Calculated properties

Q: What does LDA on r²SCAN+rVV10 geometries give for a metal-ferroelectric-metal stack of (001)-oriented P4mm PbTiO3 and Cr(001) electrodes at zero bias (16 cation planes thick, ending in TiO2 below and PbO above, bcc Cr strained to fit the film, abrupt single-domain model) (remark: not checked against measurements; an energy is sensitive to spin)?
A: The energy difference between the polarities (polarized up minus down) is 1.08 J/m².

Q: What does rev-vdW-DF2 give for an ordered monolayer of the amine C18H39N (R-NH2 → RNH2*, R = octadecyl) on bare RuO2(110) (3.4 molecules per nm², 2 per cell) (remark: not checked against measurements; r2SCAN+rVV10's magnetism here may be an artefact; without spin, though the layer may be magnetic)?
A: The reaction energy per molecule (from the uncoated surface and the gas, negative if favourable) is -3.35 eV and the reaction energy per area (from the uncoated surface and the gas, negative if favourable) is -11.4 eV/nm².

Q: What does DFT (PBEsol) give for the band of the C-C stretch of CH3 bonded to C (mixed with the rock of CH3 bonded to C; the higher in wavenumber of 2 such; one mode per cell) at the reacting site after the step Si-H* + Ru(EtCp)(dmpd) → Si-Ru(EtCp)* + Hdmpd (dmpd = 2,4-dimethylpentadienyl) on H/Si(100)-(2×1) at 1 ML coverage (one H on each dimerized Si) (1.2 nm² cell) (remark: the product may have lower forms)?
A: The harmonic wavenumber is 1053 cm-1.

Q: What does PBEsol on HSE06 geometries give for the (C_B + V_B) complex in cubic BN (F-43m) (charge +1, spin 3/2, about Cs symmetry, nucleus: B with 4 N at 1.53 to 1.57 Å, 3.08 Å from the atom with the most spin, mean of 2 alike)?
A: The isotropic ¹¹B hyperfine coupling a is -4.41 MHz, the axial ¹¹B hyperfine coupling b (A∥ = a + 2b) is 0.92 MHz and the net spin on the atom (in its Voronoi cell) is 0.001 electrons.